Simulation summary

BaB2S4 in P21/c; DFT-r2SCAN; number of 5p electrons per barium atom in filled states: 6.0; band center ε_5p − E_VBM of occupied Ba states: -12.34 eV; number of 2p electrons per boron atom in filled states: 2.3; number of 3p electrons per sulfur atom in filled states: 4.6; band center ε_3p − E_VBM of occupied S states: -2.71 eV